Computed values

Compound & Symmetry & System & Theory & Remark & Result \\
\hline
ordered In0.5Al0.5N & P3m1 & (11-20) in-plane biaxial strain of +2% & GGA-PBEsol & - & lattice constant a 3.346 Å; lattice constant c 5.558 Å; density 5.326 g/cm³; mean distance to the nearest neighbour 1.969 Å; shortest distance from N to its first shell of neighbours 1.888 Å; longest distance from N to its first shell of neighbours 2.209 Å \\
Ba2HfRuO6 & P4/mmm & (001) in-plane biaxial strain of +0.8% & r2SCAN meta-GGA & not the ground state & volume 13.8 Å³ per atom \\
Li2Co3VO8 & R-3m & - & GGA-PBEsol & - & density 4.865 g/cm³; mean distance to the nearest neighbour 1.892 Å; lattice constant a 5.717 Å; lattice constant c 13.37 Å; mean distance from the V site to its 6 nearest neighbours 1.894 Å \\
Ga2AlBAs4 & P3m1 & -1.5% uniaxial deformation along [1-100] & PET-OMAD-S (machine-learned potential) & - & volume 20.3 Å³ per atom \\
ordered ZnS0.2Te0.8 & R3m & - & Stillinger-Weber (force field) & - & volume 26.5 Å³ per atom \\
ordered AlP0.4As0.6 & R3m & (0001) in-plane biaxial strain of +0.5% & PBE+D3(BJ) & - & volume 22.0 Å³ per atom \\
ZrSi3Ge4 & P3m1 & - & PET-MAD-S 1.6 (machine-learned potential) & - & lowest optical phonon at the zone centre (negative if imaginary) -38.65 cm⁻¹ \\
Cu2InGaO4 & P-3m1 & - & PW91 & - & electron effective mass 0.47 electron masses \\
SnAl7 & P4/mmm & - & r2SCAN meta-GGA & - & formation energy 0.12 eV per atom \\
NbSSe & P-6m2 & - & GGA-PBE & - & density of states within about 0.2 eV of the Fermi level 0.895 states/eV per atom \\
MgMnSe2 & Cm & - & GGA-PBE & - & lattice constant a 15.49 Å; lattice constant b 4.234 Å; lattice constant c 9.980 Å; density 3.735 g/cm³; mean distance to the nearest neighbour 2.562 Å; β of the conventional cell 104.9 ° \\
Ru2RhCo & Pmm2 & under biaxial strain of +3% in the (001) plane, other dimensions fixed & GGA-PBEsol & - & mean distance to the nearest neighbour 2.622 Å; shortest distance from Co to its first shell of neighbours 2.613 Å; longest distance from Co to its first shell of neighbours 2.745 Å \\
Rb2Sn2O3 & R-3m & +1% biaxial strain in the (0001) plane & HSE06@PBE & - & calculated smallest direct gap 1.928 eV \\
NaLa2FeO6 & R-3 & - & GGA-PBEsol & - & electron effective mass 1.36 electron masses \\
TaMo2S3Se3 & P3m1 & - & DFT-LDA & doubtful: it includes the strain energy of another functional's geometry & formation energy -0.93 eV per atom \\
HfSnO4 & R-3m & - & LAK & - & formation energy -2.77 eV per atom \\